Si3Ge (P-4m2) with a substitutional Al concentration of 3.8×10²⁰/cm³ (3.12% of Ge lattice sites), ordered alloy, periodic array of neutral dopants, at the undoped r2SCAN lattice, site symmetry -42m; r2SCAN (remark: not checked against measurements); ⟨dNN⟩ around Al: 2.414 Å; deviation of the aluminum position from the ideal site: 0.00 Å; ⟨dNN⟩ of the replaced atom in the pure host: 2.396 Å